DFT results

Calculations on UTe2Cl2 [C2/m] with r2SCAN+rVV10 yield an absolute value of the spin moment μ_S at the U site (SOC included) of 1.98 Bohr magnetons.